First-principles data

BiSb₃ (R3m), Ge at the Sb position (Ge_{Sb}) (next to 6 Sb), substituted fraction x = 1/21 by PBE (remark: doubtful: it includes the strain energy of another functional's geometry) => substitutional energy 0.26 eV